Relaxed structures from a DFT study of B on C's site next to a vacancy of Si in SiC (P63mc)

They can include metastable forms and reference structures, such as a clean host or a free molecule. Learned potentials proposed many of the starting structures, and made any amorphous part.

A periodic cell (BC79Si79, charge +1), relaxed in HSE06:
159
Lattice="-6.1558 10.6622 0 7.6948 -2.6655 -10.0772 -12.3116 -5.3311 0" pbc="T T T"
Si -4.623 -2.656 -10.074
Si -0.001 0.002 -10.074
Si 3.084 0.006 -10.068
Si 1.539 2.657 -10.074
Si 4.616 2.653 -10.069
Si -6.168 -5.32 -10.006
B -9.066 3.816 -8.819
C -2.947 -5.425 -8.304
C -6.232 -5.291 -8.224
C -4.622 -2.69 -8.196
C -1.554 -2.707 -8.188
C 1.55 -2.66 -8.19
C 4.638 -2.655 -8.196
C -7.705 -2.644 -8.184
C -9.255 0.008 -8.195
C -6.178 0.018 -8.196
C -3.088 -0.009 -8.189
C -0.017 -0.016 -8.183
C 3.061 -0.009 -8.181
C -4.638 2.675 -8.194
C -1.547 2.663 -8.187
C 1.532 2.655 -8.184
C -7.836 2.754 -8.244
C -6.094 5.344 -8.191
C -3.057 5.335 -8.19
C 0.012 5.332 -8.189
Si -6.162 -3.617 -7.571
Si -3.113 -3.623 -7.562
Si 0.017 -3.539 -7.551
Si -7.702 -0.893 -7.552
Si -4.618 -0.905 -7.555
Si -1.553 -0.909 -7.553
Si 1.54 -0.882 -7.555
Si 4.669 -0.851 -7.566
Si -3.084 1.765 -7.554
Si -0.009 1.762 -7.554
Si 3.084 1.767 -7.56
Si 1.531 4.419 -7.55
Si -3.07 7.112 -7.552
Si -9.302 1.736 -7.525
Si -6.145 1.773 -7.548
Si -1.54 4.436 -7.549
Si -7.574 4.53 -7.47
Si -4.579 4.45 -7.548
Si -0.062 7.074 -7.529
C -7.693 -6.214 -5.659
C -9.234 -3.556 -5.657
C -6.156 -3.56 -5.671
C -3.078 -3.581 -5.679
C -10.773 -0.898 -5.658
C -7.7 -0.887 -5.665
C -4.62 -0.893 -5.665
C -1.541 -0.897 -5.653
C 1.539 -0.887 -5.652
C -12.297 1.778 -5.673
C -9.253 1.782 -5.671
C -6.173 1.786 -5.68
C -3.084 1.773 -5.664
C -0.004 1.771 -5.655
C -4.607 4.446 -5.66
C -1.534 4.441 -5.66
C -6.149 7.108 -5.659
C -3.072 7.111 -5.663
C -10.756 4.427 -5.577
C -7.677 4.453 -5.64
Si -6.101 -5.36 -5.08
Si -7.68 -2.678 -5.054
Si -4.624 -2.686 -5.057
Si -13.846 2.686 -5.051
Si -9.224 -5.332 -5.044
Si -1.546 -2.682 -5.045
Si -12.305 -0.002 -5.039
Si -9.237 -0.004 -5.043
Si -6.161 -0.007 -5.045
Si -3.082 -0.006 -5.038
Si 0.001 -0.004 -5.038
Si -10.775 2.731 -5.044
Si -7.706 2.674 -5.04
Si -4.618 2.67 -5.041
Si -1.544 2.661 -5.038
Si 1.541 2.653 -5.041
Si -9.287 5.297 -5.044
Si -6.138 5.341 -5.016
Si -3.069 5.337 -5.035
Si -4.612 7.999 -5.039
C -7.686 -2.663 -3.161
C -4.609 -2.668 -3.159
C -12.311 0.003 -3.156
C -9.233 0.009 -3.162
C -6.154 0.005 -3.157
C -13.843 2.666 -3.158
C -7.701 2.667 -3.158
C -4.624 2.664 -3.159
C -3.075 5.335 -3.153
C -9.239 -5.325 -3.116
C -10.772 -2.662 -3.126
C -3.075 0 -3.146
C 0.005 0.006 -3.117
C -10.774 2.646 -3.136
C -1.545 2.664 -3.148
C -12.317 5.338 -3.147
C -9.215 5.339 -3.135
C -6.149 5.333 -3.138
C -7.691 7.996 -3.148
C -4.616 7.996 -3.145
Si -9.208 -1.76 -2.552
Si -10.773 -4.433 -2.546
Si -7.672 -4.436 -2.535
Si -12.33 -1.765 -2.528
Si -6.144 -1.777 -2.532
Si -3.078 -1.781 -2.524
Si -13.85 0.891 -2.524
Si -10.773 0.892 -2.515
Si -7.693 0.893 -2.525
Si -4.617 0.892 -2.521
Si -1.547 0.894 -2.512
Si -15.383 3.54 -2.536
Si -12.301 3.561 -2.53
Si -9.244 3.559 -2.522
Si -6.159 3.553 -2.518
Si -3.088 3.558 -2.52
Si -10.769 6.212 -2.53
Si -7.695 6.217 -2.511
Si -4.612 6.215 -2.514
Si -6.156 8.879 -2.524
C -9.196 -1.752 -0.668
C -12.33 -1.761 -0.64
C -6.146 -1.775 -0.631
C -13.853 0.887 -0.626
C -10.772 0.882 -0.62
C -7.69 0.893 -0.627
C -4.615 0.891 -0.627
C -1.545 0.894 -0.601
C -15.389 3.529 -0.635
C -12.313 3.554 -0.625
C -9.234 3.552 -0.622
C -6.159 3.551 -0.624
C -3.084 3.555 -0.649
C -13.843 6.23 -0.626
C -10.769 6.222 -0.624
C -7.69 6.219 -0.615
C -4.617 6.216 -0.621
C -9.229 8.886 -0.626
C -6.154 8.877 -0.609
C -10.779 -4.436 -0.448
Si -10.759 -2.521 -0.096
Si -15.315 5.276 -0.078
Si -7.677 -2.653 -0.007
Si -9.225 0.018 -0.001
Si -6.15 0.006 -0.004
Si -3.09 0 0
Si -13.837 2.652 -0.008
Si -10.77 2.662 -0.004
Si -12.296 5.328 -0.011
Si -9.233 5.327 -0.003
Si -10.766 7.995 -0.005
Si -7.708 7.982 -0.001
Si -4.618 7.976 -0.002
Si -6.227 10.623 -0.009

A periodic cell (BC79Si79, charge +2, net moment 0.5 μB), relaxed in HSE06:
159
Lattice="-6.1558 10.6622 0 7.6948 -2.6655 -10.0772 -12.3116 -5.3311 0" pbc="T T T"
Si -0.003 -5.33 -10.071
Si -3.079 -0.005 -10.071
Si 0.002 5.331 -10.072
Si -4.633 2.656 -10.022
Si -1.521 2.651 -10.024
Si -3.08 5.355 -10.023
C -6.156 -5.334 -8.198
C -3.077 -5.332 -8.196
C -7.697 -2.662 -8.196
C -4.617 -2.666 -8.197
C -1.537 -2.665 -8.193
C 1.54 -2.67 -8.19
C 4.617 -2.671 -8.19
C -9.233 0.001 -8.191
C -6.15 0.004 -8.188
C -3.079 -0.001 -8.184
C -0.003 0.001 -8.191
C 3.079 -0.001 -8.19
C -10.77 2.662 -8.195
C -7.688 2.668 -8.188
C -4.607 2.671 -8.165
C -1.551 2.669 -8.168
C 1.533 2.667 -8.191
C -6.156 5.33 -8.184
C -3.079 5.319 -8.167
C -0.002 5.329 -8.187
Si -4.616 -6.223 -7.57
Si -6.158 -3.556 -7.572
Si -3.077 -3.555 -7.568
Si -0.001 -3.554 -7.555
Si -7.693 -0.888 -7.561
Si -4.617 -0.896 -7.554
Si -1.539 -0.892 -7.555
Si 1.541 -0.889 -7.558
Si 4.621 -0.889 -7.56
Si -9.231 1.777 -7.56
Si 0.007 1.771 -7.55
Si 3.078 1.777 -7.563
Si -7.7 4.445 -7.554
Si 1.542 4.443 -7.556
Si 0.004 7.107 -7.558
Si -6.162 1.772 -7.546
Si -3.079 1.764 -7.532
Si -4.626 4.447 -7.531
Si -1.531 4.445 -7.535
Si -3.076 7.116 -7.548
C -7.686 -6.216 -5.66
C -9.234 -3.554 -5.669
C -6.158 -3.554 -5.683
C -3.075 -3.553 -5.68
C -10.773 -0.889 -5.664
C -7.694 -0.888 -5.667
C -4.618 -0.898 -5.655
C -1.537 -0.889 -5.663
C 1.545 -0.887 -5.663
C -12.31 1.775 -5.666
C -9.233 1.777 -5.667
C -6.158 1.776 -5.653
C -0.001 1.776 -5.661
C -10.772 4.439 -5.682
C -7.702 4.446 -5.654
C -1.541 4.44 -5.651
C -6.154 7.109 -5.663
C -3.073 7.11 -5.658
C -3.082 1.77 -5.648
C -4.622 4.444 -5.647
Si -6.141 -5.323 -5.055
Si -4.618 -2.682 -5.053
Si -9.249 5.339 -5.052
Si -9.225 -5.328 -5.039
Si -10.771 -2.664 -5.04
Si -7.695 -2.664 -5.049
Si -1.538 -2.665 -5.044
Si -12.31 0.001 -5.035
Si -9.233 0.001 -5.042
Si -6.157 -0.006 -5.034
Si -3.079 -0.011 -5.03
Si 0.004 -0.002 -5.038
Si -13.842 2.671 -5.036
Si -10.771 2.665 -5.047
Si -7.701 2.669 -5.033
Si -4.62 2.664 -5.027
Si -1.54 2.662 -5.03
Si -6.165 5.336 -5.029
Si -3.079 5.335 -5.028
Si -4.615 8 -5.037
C -10.77 -2.666 -3.152
C -7.695 -2.665 -3.16
C -9.234 0 -3.153
C -10.772 2.663 -3.159
C -7.692 7.997 -3.156
C -9.196 -5.325 -3.148
C -4.618 -2.816 -3.138
C -12.314 -0.001 -3.149
C -6.15 -0.025 -3.144
C -3.089 -0.036 -3.143
C 0.011 -0.002 -3.15
C -13.826 2.693 -3.147
C -7.714 2.683 -3.144
C -4.624 2.663 -3.142
C -1.545 2.654 -3.146
C -6.191 5.337 -3.142
C -3.083 5.34 -3.143
C -12.18 5.406 -3.14
C -9.364 5.404 -3.137
C -4.611 8.001 -3.149
B -10.773 6.22 -2.975
Si -10.753 -4.442 -2.522
Si -7.634 -4.43 -2.537
Si -12.313 -1.781 -2.52
Si -9.23 -1.777 -2.523
Si -6.138 -1.83 -2.536
Si -3.097 -1.835 -2.534
Si -13.845 0.905 -2.52
Si -10.772 0.89 -2.522
Si -7.696 0.888 -2.521
Si -4.617 0.878 -2.519
Si -1.542 0.87 -2.52
Si -15.377 3.561 -2.521
Si -12.27 3.601 -2.536
Si -9.272 3.595 -2.535
Si -6.167 3.558 -2.518
Si -3.081 3.556 -2.517
Si -7.755 6.231 -2.534
Si -4.633 6.225 -2.519
Si -6.153 8.884 -2.521
C -10.758 -4.444 -0.628
C -12.312 -1.78 -0.628
C -9.228 -1.778 -0.628
C -6.144 -1.812 -0.63
C -13.847 0.902 -0.627
C -10.772 0.892 -0.627
C -7.695 0.888 -0.627
C -4.616 0.883 -0.624
C -1.541 0.873 -0.627
C -15.384 3.558 -0.625
C -12.283 3.587 -0.63
C -9.259 3.58 -0.63
C -6.162 3.556 -0.624
C -3.079 3.557 -0.626
C -13.808 6.228 -0.631
C -7.738 6.226 -0.63
C -4.632 6.223 -0.626
C -9.248 8.844 -0.629
C -6.159 8.881 -0.627
Si -10.771 -2.667 -0.005
Si -12.313 -0.001 -0.006
Si -9.235 -0.001 -0.002
Si -6.15 -0.003 0
Si -3.085 -0.009 0
Si -13.847 2.678 0.001
Si -7.695 2.671 0
Si -4.617 2.665 -0.001
Si -1.542 2.659 -0.007
Si -15.377 5.328 0
Si -6.168 5.327 0
Si -3.083 5.336 -0.006
Si -4.617 7.998 -0.002
Si -6.15 10.657 -0.005

A periodic cell (BC79Si79, net moment 1 μB), relaxed in HSE06:
159
Lattice="-6.1558 10.6622 0 7.6948 -2.6655 -10.0772 -12.3116 -5.3311 0" pbc="T T T"
Si -1.491 2.642 -10.038
Si -4.578 2.826 -10.046
Si -3.189 5.205 -10.048
C -6.157 -5.338 -8.197
C -3.081 -5.331 -8.194
C -7.69 -2.661 -8.197
C -4.616 -2.663 -8.196
C -1.539 -2.662 -8.192
C 1.542 -2.675 -8.19
C 4.614 -2.682 -8.191
C -9.232 0.001 -8.192
C -6.145 0.013 -8.192
C -3.075 0.006 -8.186
C 0.006 -0.005 -8.188
C 3.084 -0.006 -8.189
C -10.773 2.66 -8.193
C -7.691 2.671 -8.189
C -4.604 2.683 -8.164
C -1.524 2.654 -8.152
C 1.545 2.662 -8.189
C -6.16 5.333 -8.185
C -3.086 5.307 -8.166
C -0.003 5.321 -8.187
Si -4.617 -6.224 -7.568
Si -6.156 -3.555 -7.573
Si -3.077 -3.552 -7.567
Si -0.001 -3.553 -7.557
Si -7.689 -0.883 -7.566
Si -4.613 -0.888 -7.559
Si -1.536 -0.887 -7.557
Si 1.545 -0.895 -7.558
Si 4.621 -0.897 -7.563
Si -9.231 1.778 -7.561
Si -6.15 1.785 -7.557
Si 3.085 1.775 -7.563
Si -7.7 4.447 -7.555
Si 1.542 4.439 -7.559
Si -3.077 7.096 -7.557
Si 0.001 7.099 -7.559
Si -3.073 1.777 -7.543
Si 0.015 1.767 -7.545
Si -4.625 4.447 -7.526
Si -1.537 4.433 -7.544
C -7.685 -6.218 -5.66
C -9.231 -3.555 -5.669
C -6.159 -3.552 -5.685
C -3.076 -3.553 -5.677
C -10.771 -0.89 -5.663
C -7.693 -0.885 -5.671
C -4.617 -0.897 -5.657
C -1.536 -0.89 -5.662
C 1.547 -0.891 -5.662
C -12.309 1.774 -5.664
C -9.233 1.778 -5.666
C -6.156 1.778 -5.659
C 0.008 1.77 -5.653
C -10.773 4.441 -5.678
C -7.702 4.447 -5.653
C -1.539 4.437 -5.651
C -6.154 7.109 -5.661
C -3.072 7.107 -5.657
C -3.079 1.769 -5.649
C -4.623 4.445 -5.638
Si -6.143 -5.321 -5.054
Si -7.696 -2.662 -5.051
Si -4.62 -2.682 -5.053
Si -9.226 -5.33 -5.04
Si -10.768 -2.668 -5.038
Si -1.538 -2.667 -5.042
Si -9.233 0.002 -5.043
Si -6.156 -0.003 -5.038
Si -3.078 -0.013 -5.03
Si 0.006 -0.006 -5.035
Si -13.841 2.669 -5.034
Si -10.772 2.666 -5.044
Si -7.698 2.668 -5.035
Si -4.618 2.663 -5.028
Si -1.536 2.656 -5.032
Si -9.248 5.339 -5.047
Si -6.163 5.334 -5.027
Si -3.077 5.332 -5.028
Si 0.001 5.328 -5.036
Si -4.612 7.996 -5.036
C -9.203 -5.323 -3.152
C -10.772 -2.665 -3.15
C -7.703 -2.658 -3.165
C -9.236 0.005 -3.153
C -6.15 -0.022 -3.15
C -10.771 2.669 -3.156
C -7.694 7.992 -3.154
C -4.627 -2.816 -3.14
C -12.312 0 -3.148
C -3.091 -0.044 -3.14
C 0.008 -0.007 -3.148
C -1.544 2.649 -3.144
C -13.822 2.699 -3.142
C -7.708 2.683 -3.147
C -4.619 2.659 -3.142
C -6.184 5.334 -3.142
C -3.077 5.34 -3.141
C -12.186 5.417 -3.141
C -9.362 5.405 -3.131
C -4.61 8 -3.147
B -10.774 6.22 -2.974
Si -10.76 -4.443 -2.52
Si -7.648 -4.421 -2.531
Si -3.106 -1.851 -2.522
Si -12.316 -1.782 -2.52
Si -9.237 -1.771 -2.522
Si -6.15 -1.824 -2.53
Si -13.84 0.911 -2.517
Si -10.774 0.896 -2.521
Si -7.696 0.888 -2.52
Si -4.618 0.873 -2.518
Si -1.547 0.862 -2.517
Si -15.377 3.564 -2.52
Si -12.264 3.617 -2.524
Si -9.264 3.591 -2.526
Si -6.161 3.554 -2.517
Si -3.077 3.553 -2.517
Si -7.745 6.226 -2.523
Si -4.627 6.222 -2.516
Si -6.157 8.879 -2.518
C -10.781 -4.442 -0.626
C -12.322 -1.779 -0.626
C -9.252 -1.763 -0.627
C -6.178 -1.783 -0.635
C -13.833 0.925 -0.624
C -10.777 0.909 -0.626
C -7.692 0.886 -0.625
C -4.618 0.875 -0.624
C -1.56 0.854 -0.624
C -9.22 3.55 -0.629
C -6.147 3.547 -0.623
C -15.386 3.566 -0.625
C -3.073 3.559 -0.624
C -12.261 3.664 -0.624
C -13.866 6.245 -0.636
C -7.678 6.208 -0.628
C -4.61 6.221 -0.625
C -9.298 8.783 -0.623
C -6.168 8.875 -0.624
Si -10.782 -2.664 -0.005
Si -7.72 -2.65 -0.004
Si -3.107 -0.055 -0.003
Si -15.377 0.015 -0.007
Si -12.311 0.008 -0.006
Si -9.239 0.013 -0.004
Si -6.156 -0.01 -0.004
Si -1.548 2.649 -0.007
Si -13.823 2.72 -0.004
Si -10.767 2.694 0
Si -7.684 2.662 -0.002
Si -4.609 2.658 -0.002
Si -15.39 5.34 -0.004
Si -6.144 5.322 -0.002
Si -7.71 7.974 0.001
Si -4.616 7.998 -0.003
Si -6.163 10.652 -0.004

A periodic cell (BC79Si79, net moment 1 μB), relaxed in HSE06:
159
Lattice="-6.1558 10.6622 0 7.6948 -2.6655 -10.0772 -12.3116 -5.3311 0" pbc="T T T"
Si 0 -5.332 -10.076
Si -1.54 -2.666 -10.076
Si -9.235 0.015 -10.074
Si -7.693 2.67 -10.076
Si 1.542 2.676 -10.075
Si 0.001 5.346 -10.075
C -6.317 -5.251 -8.271
C -2.935 -5.265 -8.247
C -7.697 -2.659 -8.19
C -4.618 -2.667 -8.19
C -1.543 -2.663 -8.187
C 1.519 -2.664 -8.189
C 4.565 -2.666 -8.188
C -9.225 -0.001 -8.185
C -6.149 -0.001 -8.188
C -3.077 0 -8.19
C -0.004 0.006 -8.191
C 3.063 0.005 -8.19
B -10.768 2.53 -8.242
C -7.642 2.662 -8.183
C -4.598 2.665 -8.19
C -1.535 2.667 -8.191
C 1.541 2.677 -8.186
C -6.148 5.331 -8.187
C -3.08 5.332 -8.189
C -0.005 5.334 -8.186
Si -0.01 -3.555 -7.556
Si -6.149 -3.549 -7.556
Si -7.688 -0.889 -7.555
Si -4.615 -0.891 -7.559
Si -1.54 -0.885 -7.559
Si 1.528 -0.888 -7.56
Si 4.597 -0.906 -7.552
Si -6.125 1.774 -7.555
Si -3.068 1.776 -7.56
Si 0.004 1.784 -7.562
Si 3.078 1.782 -7.56
Si -4.61 4.439 -7.556
Si -1.543 4.442 -7.559
Si 1.54 4.459 -7.553
Si -3.107 7.109 -7.558
Si -3.092 -3.548 -7.546
Si -9.148 1.777 -7.503
Si -7.676 4.418 -7.539
Si -0.084 7.114 -7.504
C -7.699 -6.227 -5.664
C -9.232 -3.553 -5.667
C -6.153 -3.558 -5.666
C -3.077 -3.555 -5.661
C -10.771 -0.88 -5.66
C -7.689 -0.894 -5.661
C -4.616 -0.894 -5.666
C -1.539 -0.888 -5.667
C 1.537 -0.888 -5.667
C -6.146 1.773 -5.66
C -3.075 1.775 -5.667
C 0.002 1.781 -5.669
C -7.681 4.435 -5.653
C -4.613 4.441 -5.662
C -1.542 4.442 -5.666
C -6.158 7.108 -5.662
C -3.085 7.109 -5.662
C -12.339 1.764 -5.623
C -9.2 1.761 -5.622
C -10.759 4.427 -5.479
Si -6.168 -5.33 -5.05
Si -7.692 -2.67 -5.042
Si -4.616 -2.669 -5.037
Si -1.538 -2.663 -5.041
Si -9.223 -0.01 -5.026
Si -6.152 -0.003 -5.038
Si -3.08 -0.002 -5.047
Si 0 0.003 -5.047
Si 3.077 -0.001 -5.047
Si -10.768 2.627 -5.045
Si -7.678 2.661 -5.016
Si -4.611 2.664 -5.039
Si -1.539 2.667 -5.048
Si 1.541 2.671 -5.048
Si -9.21 5.334 -5.04
Si -6.148 5.332 -5.035
Si -3.078 5.334 -5.04
Si -0.007 5.324 -5.028
Si -4.62 7.999 -5.04
Si -1.551 7.995 -5.019
C -9.229 -5.332 -3.161
C -10.771 -2.659 -3.164
C -7.692 -2.667 -3.152
C -3.085 -0.001 -3.162
C -0.001 0.006 -3.161
C -4.617 2.667 -3.152
C -1.541 2.673 -3.165
C -3.078 5.338 -3.153
C -7.696 8 -3.154
C -4.616 8.002 -3.153
C -4.617 -2.666 -3.15
C -12.313 -0.003 -3.143
C -9.231 -0.004 -3.141
C -6.156 -0.001 -3.149
C -13.856 2.669 -3.137
C -10.77 2.657 -3.141
C -7.686 2.668 -3.135
C -12.312 5.331 -3.148
C -9.223 5.335 -3.141
C -6.151 5.336 -3.146
Si -10.763 -4.435 -2.547
Si -7.695 -4.442 -2.519
Si -12.312 -1.778 -2.528
Si -9.231 -1.779 -2.522
Si -6.156 -1.777 -2.518
Si -3.078 -1.774 -2.521
Si -13.851 0.89 -2.515
Si -10.772 0.882 -2.513
Si -7.693 0.888 -2.513
Si -4.618 0.89 -2.521
Si -1.551 0.896 -2.548
Si -15.392 3.56 -2.515
Si -12.309 3.553 -2.519
Si -9.232 3.554 -2.518
Si -6.151 3.56 -2.512
Si -3.081 3.56 -2.53
Si -10.77 6.219 -2.522
Si -7.688 6.226 -2.513
Si -4.615 6.227 -2.517
Si -6.156 8.889 -2.531
C -10.752 -4.429 -0.669
C -1.562 0.904 -0.671
C -12.313 -1.778 -0.635
C -9.229 -1.774 -0.628
C -6.157 -1.775 -0.624
C -13.85 0.89 -0.622
C -10.774 0.887 -0.62
C -7.697 0.891 -0.621
C -4.622 0.892 -0.625
C -15.389 3.561 -0.621
C -12.31 3.556 -0.624
C -9.234 3.557 -0.623
C -6.156 3.562 -0.62
C -3.089 3.566 -0.641
C -13.847 6.221 -0.624
C -10.77 6.223 -0.626
C -7.692 6.23 -0.619
C -4.616 6.232 -0.622
C -9.235 8.891 -0.626
C -6.156 8.889 -0.638
Si -0.002 0.046 -0.09
Si -10.782 -2.674 -0.028
Si -12.313 -0.003 -0.002
Si -6.16 0.002 0
Si -3.081 0.006 -0.003
Si -13.849 2.668 0
Si -10.772 2.666 -0.001
Si -7.695 2.67 -0.001
Si -4.618 2.67 -0.002
Si -1.543 2.665 -0.036
Si -12.307 5.333 -0.002
Si -9.231 5.336 -0.003
Si -3.079 5.336 -0.002
Si -10.773 8 -0.002

A periodic cell (BC79Si79, charge -2, net moment 1 μB), relaxed in HSE06:
159
Lattice="-6.1558 10.6622 0 7.6948 -2.6655 -10.0772 -12.3116 -5.3311 0" pbc="T T T"
Si -6.17 -5.33 -10.051
Si -0.002 -5.331 -10.075
Si -4.62 -2.679 -10.073
Si -1.542 -2.67 -10.072
Si 4.616 -2.655 -10.075
Si -9.24 0.025 -10.065
Si -6.157 0.001 -10.076
Si 3.082 0.011 -10.074
Si -7.699 2.675 -10.071
Si 1.542 2.68 -10.072
Si 4.614 2.665 -10.073
Si 0.003 5.354 -10.067
C -6.24 -5.315 -8.257
C -2.913 -5.261 -8.259
C -7.693 -2.658 -8.187
C -4.622 -2.678 -8.191
C -1.542 -2.661 -8.183
C 1.518 -2.663 -8.189
C 4.563 -2.664 -8.191
C -9.23 0.021 -8.178
C -6.152 -0.003 -8.187
C -3.083 -0.005 -8.188
C -0.009 0.007 -8.188
C 3.056 0.001 -8.188
B -10.785 2.68 -8.176
C -7.646 2.664 -8.181
C -4.6 2.664 -8.189
C -1.537 2.669 -8.189
C 1.541 2.682 -8.184
C -6.137 5.33 -8.185
C -3.078 5.334 -8.188
C -0.008 5.344 -8.18
Si -6.147 -3.631 -7.583
Si -3.095 -3.57 -7.551
Si -0.01 -3.556 -7.557
Si -7.696 -0.892 -7.558
Si -4.623 -0.908 -7.562
Si -1.542 -0.889 -7.56
Si 1.534 -0.883 -7.563
Si 4.651 -0.876 -7.583
Si -6.135 1.773 -7.557
Si -3.072 1.773 -7.562
Si 0.004 1.785 -7.562
Si 3.084 1.777 -7.566
Si -4.608 4.441 -7.558
Si -1.537 4.449 -7.558
Si 1.54 4.469 -7.553
Si -3.099 7.118 -7.56
Si -9.184 1.814 -7.497
Si -7.683 4.428 -7.543
Si -0.064 7.14 -7.506
C -7.691 -6.227 -5.674
C -9.232 -3.556 -5.668
C -6.149 -3.577 -5.675
C -3.078 -3.568 -5.661
C -10.772 -0.881 -5.658
C -7.69 -0.901 -5.661
C -4.618 -0.9 -5.667
C -1.54 -0.892 -5.665
C 1.537 -0.888 -5.667
C -6.147 1.77 -5.66
C -3.076 1.773 -5.667
C 0.001 1.78 -5.669
C -7.681 4.434 -5.653
C -4.613 4.441 -5.661
C -1.541 4.442 -5.665
C -6.158 7.106 -5.66
C -3.087 7.11 -5.663
C -12.335 1.765 -5.618
C -9.203 1.759 -5.614
C -10.746 4.4 -5.574
Si -6.103 -5.379 -5.085
Si -9.217 -5.338 -5.054
Si -7.678 -2.687 -5.053
Si -4.621 -2.689 -5.051
Si -9.266 5.288 -5.062
Si -10.767 -2.661 -5.048
Si -1.548 -2.675 -5.042
Si -12.316 0.004 -5.028
Si -9.223 -0.004 -5.028
Si -6.154 -0.009 -5.042
Si -3.084 -0.008 -5.048
Si 0 0.001 -5.046
Si -13.854 2.673 -5.032
Si -10.765 2.685 -5.049
Si -7.686 2.663 -5.022
Si -4.615 2.663 -5.041
Si -1.539 2.668 -5.047
Si -6.158 5.328 -5.036
Si -3.078 5.337 -5.042
Si -4.621 7.999 -5.04
C -9.229 -5.331 -3.163
C -10.772 -2.66 -3.164
C -7.69 -2.672 -3.158
C -4.617 -2.67 -3.154
C -6.157 -0.002 -3.15
C -3.087 -0.002 -3.164
C -0.003 0.009 -3.161
C -4.62 2.667 -3.156
C -1.545 2.673 -3.167
C -12.314 5.328 -3.152
C -3.079 5.341 -3.156
C -7.694 8.001 -3.151
C -12.314 -0.006 -3.141
C -9.231 -0.007 -3.141
C -10.771 2.64 -3.128
C -13.857 2.669 -3.139
C -7.687 2.668 -3.135
C -9.216 5.337 -3.139
C -6.151 5.337 -3.144
C -4.619 8.005 -3.15
Si -10.763 -4.436 -2.541
Si -7.686 -4.45 -2.525
Si -12.316 -1.78 -2.518
Si -9.227 -1.781 -2.525
Si -6.155 -1.783 -2.523
Si -3.081 -1.778 -2.523
Si -13.85 0.891 -2.516
Si -10.773 0.882 -2.508
Si -7.696 0.889 -2.515
Si -4.62 0.89 -2.521
Si -1.553 0.899 -2.538
Si -15.39 3.561 -2.515
Si -12.303 3.553 -2.524
Si -9.241 3.556 -2.521
Si -6.154 3.56 -2.512
Si -3.085 3.563 -2.526
Si -10.77 6.208 -2.53
Si -7.695 6.224 -2.512
Si -4.616 6.229 -2.514
Si -6.159 8.896 -2.52
C -10.756 -4.427 -0.666
C -1.57 0.909 -0.673
C -3.093 3.57 -0.655
C -12.319 -1.78 -0.635
C -9.226 -1.774 -0.637
C -6.156 -1.775 -0.626
C -13.851 0.89 -0.622
C -10.774 0.88 -0.614
C -7.698 0.892 -0.621
C -4.624 0.894 -0.627
C -15.39 3.563 -0.62
C -12.312 3.554 -0.621
C -9.235 3.558 -0.62
C -6.159 3.565 -0.619
C -13.85 6.221 -0.623
C -10.772 6.223 -0.626
C -7.69 6.236 -0.614
C -4.617 6.239 -0.619
C -9.237 8.892 -0.627
C -6.158 8.908 -0.625
Si -10.783 -2.668 -0.013
Si -6.159 0.004 0
Si -0.014 0.071 -0.042
Si -10.775 2.662 -0.001
Si -7.697 2.672 0.001
Si -12.31 5.332 -0.003
Si -9.231 5.338 -0.003
Si -10.772 8 -0.002
